Fe2Co3Au3 (Pmmm); PBE; enthalpy of formation 0.14 eV atom⁻¹
YRu3Si2 (P6/mmm); MACE-MPA-0 (machine-learned potential); enthalpy of formation -0.67 eV atom⁻¹
CdAg (Pm-3m); PBEsol; enthalpy of formation -0.08 eV atom⁻¹ [measured: formation enthalpy = -10.9 kJ/mol (298 K)]
Cu2PdSn (Fm-3m); rSCAN (remark: doubtful: it includes the strain energy of another functional's geometry); enthalpy of formation -0.12 eV atom⁻¹
Sn2GePb5 (P3m1); SevenNet-l3i5 (machine-learned potential) (remark: doubtful: it relaxed to a cell whose proportions differ from the given one's by over 8%); enthalpy of formation 0.18 eV atom⁻¹
PtCoNi6 (P4/mmm); PBEsol (remark: doubtful: it includes the strain energy of another functional's geometry); enthalpy of formation -0.01 eV atom⁻¹
lanthanum aluminum germanide (I41md); r2SCAN+D3(BJ) (remark: doubtful: it includes the strain energy of another functional's geometry); enthalpy of formation -0.82 eV atom⁻¹
Mg3Al (P63/mmc); LDA (remark: doubtful: it includes the strain energy of another functional's geometry); enthalpy of formation 0.04 eV atom⁻¹
CdZnSnO4 (Imma); SevenNet-0 (machine-learned potential); enthalpy of formation -1.41 eV atom⁻¹
NbMoTe4, 2D sheet; optB88-vdW (remark: doubtful: it includes the strain energy of another functional's geometry); enthalpy of formation -0.21 eV atom⁻¹
K4Ga4SSe7 (P3m1); vdW-DF-cx (remark: doubtful: it includes the strain energy of another functional's geometry); enthalpy of formation -0.12 eV atom⁻¹
EuDyCoGe2 (C2/m); PBE+U; enthalpy of formation -0.62 eV atom⁻¹
ordered Zr0.25Ti0.75O2 (P2/m); r2SCAN (remark: doubtful: it includes the strain energy of another functional's geometry); enthalpy of formation -3.40 eV atom⁻¹
Sc2FeRh5B2 (P4/mbm); PBE; enthalpy of formation -0.72 eV atom⁻¹
ordered Ti0.5Zr0.5Ge (P-6m2); r2SCAN+rVV10 (remark: doubtful: it includes the strain energy of another functional's geometry); enthalpy of formation -0.43 eV atom⁻¹
PtCoNi2Ge2Si2 (Pm); PBE; enthalpy of formation -0.42 eV atom⁻¹